Computed values

| Formula | Symmetry | Case | Theory | Remark | Result |
|---|---|---|---|---|---|
| AlSb | F-43m, #216 | - | r²SCAN+rVV10 and r²SCAN | - | mean longitudinal polar phonon 42 meV |
| Ca2MnTaO6 | P21/m | at 300 K | r²SCAN+U | - | lattice thermal conductivity within one 100 nm grain (a) 3.4 W/(m K); lattice thermal conductivity within one 100 nm grain (b) 4.3 W/(m K); lattice thermal conductivity within one 100 nm grain (c) 3.2 W/(m K) |
| Ag3TaSe4 | P-43m | - | r²SCAN and r²SCAN+rVV10 | - | static dielectric constant 5.5 |
| Ba$_{5}$SrTe$_{6}$ | C2/m, #12 | - | r²SCAN+rVV10 | - | formation energy -2.10 eV/atom |
| MgGaAlTeSe$_{3}$ | P1, #1 | at T = 300 K | r²SCAN+rVV10 | - | lattice thermal conductivity within one 100 nm grain (a) 3.0 W/(m K); lattice thermal conductivity within one 100 nm grain (b) 3.2 W/(m K); lattice thermal conductivity within one 100 nm grain (c) 4.0 W/(m K) |
| Ho$_{2}$Zn(SO$_{4}$)$_{2}$(TeO$_{3}$)$_{2}$ | P-1, #2 | at T = 300 K | DFT-r2SCAN | - | frequency below which heat is carried in 100 nm grains (50%) 47 cm-1; frequency below which heat is carried in 100 nm grains (90%) 235 cm-1 |
| Hf$_{2}$Al | I4/mcm, #140 | - | PBEsol+SOC | - | resistivity at 300 K (a) 70 μΩ cm; resistivity at 300 K (c) 36 μΩ cm |
| Mn2VS4 | P-1 | - | DFT-r2SCAN | - | rms displacement along one axis at 0 K (Mn) 0.047 Å; rms displacement along one axis at 0 K (V) 0.045 Å; rms displacement along one axis at 0 K (S) 0.050 Å |
| CsAuF4 | Immm | - | DFT-r2SCAN | without LO-TO splitting | highest zone-center phonon frequency 586 cm-1 |
| Mn2CrVSe6 | R3 | at 300 K | DFT-r2SCAN | metallic, and in good metals electrons carry most of the heat; the lattice part leaves out scattering by electrons, so may be too high | lattice thermal conductivity within one 100 nm grain (a) 2.9 W/(m K); lattice thermal conductivity within one 100 nm grain (b) 2.9 W/(m K); lattice thermal conductivity within one 100 nm grain (c) 3.8 W/(m K) |
| CaAl$_{2}$Te$_{4}$ | P4/nbm, #125 | holes | r²SCAN+SOC | - | Seebeck coefficient at 900 K (doping 1e+18 per cm³) 681 μV/K; Seebeck coefficient at 900 K (doping 1e+19 per cm³) 483 μV/K; Seebeck coefficient at 900 K (doping 1e+20 per cm³) 288 μV/K; Seebeck coefficient at 900 K (doping 1e+21 per cm³) 118 μV/K |
| AgGaSeS | Cc, #9 | holes | HSE06+SOC | - | Seebeck coefficient at 300 K (doping 1e+18 per cm³) 460 μV/K; Seebeck coefficient at 300 K (doping 1e+19 per cm³) 270 μV/K; Seebeck coefficient at 300 K (doping 1e+20 per cm³) 129 μV/K; Seebeck coefficient at 300 K (doping 1e+21 per cm³) 71 μV/K |